Simulation summary

| formula | symmetry | theory | ΔE$_f$ [eV atom⁻¹] |
|---|---|---|---|
| NiAu$_6$Zn$_2$ | C2/m | DFT-r2SCAN | -0.09 |